Simulation summary

## Ti3Pt2Ga [P4/mmm, tetragonal], Hg replacing Ga (HgGa), 1 in 4
HSE06 hybrid DFT results
DOS near EF (about ±0.4 eV): 0.705 states/eV per atom